Calculated properties

a-SiO2 (4.1 OH/nm²), band of the antisymmetric C-H stretch of CH3 bonded to O (6 modes per cell) at the reacting site after the step O-H* + Si(nPr)(OMe)3 → O-Si(OMe)3* + C3H8, 1.5 nm² cell
functional: PBEsol
remark: such values missed their lab check in r2SCAN+rVV10; one small patch, and a learned potential made the glass; the product may have lower forms
intensity-weighted harmonic frequency ΣI_iω_i/ΣI_i: 3024 cm⁻¹